Simulation summary

Task: estimate the r2SCAN+rVV10 result for the reaction Al(CH3)3(g) → Al(CH3)2* + CH3* (dissociative adsorption; Al(CH3)2 goes to the As atom and CH3 to the In atom) at two bonded surface atoms (bare In and bare As) on clean InAs(110) (1.57 nm² cell).
Answer: Bader charge of the reacting As atom at the transition state -1.27 e, Bader charge of the reacting In atom at the transition state 0.92 e, Bader charge of the reacting Al atom at the transition state 2.29 e and Bader charge of the reacting C atom at the transition state -0.45 e